Q: What does r2SCAN give for BaMgAu4Zn2 (R-3m)?
A: The wavelength at the reflectance minimum is 500 nm and the dip reflectivity R_dip is 55 %.

Q: What does r2SCAN give for Ga5Rh4Mn (P4/mmm, tetragonal) (remark: metallic, and in good metals electrons carry most of the heat)?
A: The bulk modulus divided by modulus of rigidity is 2.54, the compressional wave velocity is 5.10 km s⁻¹, the shear wave velocity is 2.59 km s⁻¹, the average sound speed v_avg is 2.91 km s⁻¹, the Debye temperature TD is 362 K and the theoretical minimum κL is 1.0 W/mK.